According to GGA-PBEsol, Nb3Mo3CuAl (R3) has a calculated bandgap of 0.00 eV.
According to r2SCAN+SOC, MgSnCu4 (F-43m) has a calculated bandgap of 0.00 eV.
At the HSE level, Al1 Ga2 N4 Sc1 (P2/m) (same cell size and shape as ScIn₂AlN₄) shows a calculated bandgap of 1.87 eV.
At the HSE level, ZnSiN2 (I-42d) (+0.5% biaxial strain in the (001) plane) shows a calculated bandgap of 4.56 eV.
According to LDA, Al2 Bi1 Sb1 (P4̄m2) has a calculated bandgap of 0.67 eV.
According to rSCAN, Ag1 In1 Mg1 Pt1 (F4̄3m) has a calculated bandgap of 0.00 eV.
According to r²SCAN, Ca2 Pt3 Rh1 (R3̄m) has a calculated bandgap of 0.00 eV.
According to HSE, Ga1 I1 O6 Pb1 (P312) (+1% (0001) biaxial strain) has a calculated bandgap of 2.95 eV.
At the HSEsol level, As1 In2 P1 (P3m1) (-2.4% (0001) biaxial strain) shows a calculated bandgap of 0.73 eV.
According to DD-PBE0, Ag2 O2 Pb1 (C2/c) has a calculated bandgap of 2.23 eV.
Experiment gives Al2 O6 Sr3 (Pa-3) a band gap of 6.3 eV. According to r²SCAN, Al2 O6 Sr3 (I4/mmm) has a calculated bandgap of 2.64 eV.
According to AM05, TiNiGe (Pnma) (+1.5% biaxial strain in the (001) plane) has a calculated bandgap of 0.00 eV.